Simulation summary

| formula | symmetry | case | method | result |
|---|---|---|---|---|
| LaOs2B2 | Fddd | - | DFT-PBEsol | atomic volume 15 Å3/atom |
| Li2PtAs | F-43m | - | r²SCAN+rVV10 | crystallographic density Dx 8.72 g cm⁻³; cohesive energy per atom 3.79 eV atom⁻¹; DOS at EF 0.323 per eV per atom |
| LiAlSnSe4 | I-4 | (100) surface | r²SCAN+rVV10 | E_surf 0.6 J m-2 |
| BiInF8 | P6222 | - | r²SCAN+rVV10 | formation energy from the elements -2.3 eV atom⁻¹ |
| La7Ni9 | Pm-3m | - | DFT-r2SCAN | atomic volume 20 Å3/atom |
| NdNiRuAsP | P4/nmm | - | DFT-r2SCAN | formation energy from the elements -1.0 eV atom⁻¹ |
| CsCl-type LiPb | - | - | DFT-r2SCAN | crystallographic density Dx 8.01 g cm⁻³; formation energy with respect to competing phases -27 meV atom⁻¹; cohesive energy per atom 2.52 eV atom⁻¹; DOS at EF 0.32 per eV per atom |
| tetragonal BaNi2As2 | - | - | DFT-PBE | crystallographic density Dx 6.60 g cm⁻³; formation energy with respect to competing phases -14 meV atom⁻¹; cohesive energy per atom 4.14 eV atom⁻¹; DOS at EF 0.76 per eV per atom |